r²SCAN predicts that an O atom (bonded to 1 In, 1 Ga and 1 Zn; 3.14 Å from the defect) at an O vacancy (charge 0; the missing O was bonded to 3 In; nearest metals In at 1.9 Å, In at 2.0 Å, In at 2.1 Å, Zn at 2.9 Å and Ga at 3.4 Å) in amorphous InGaZnO4 quenched at 3 K/ps (remark: not checked against measurements; a learned potential made the glass; with the core hole its sign may differ) has an O 1s binding energy shift without final-state effects, relative to the O average in the defect-free film of -0.25 eV and an initial-state ΔBE(O 1s) vs. the same atom without the defect of 0.05 eV.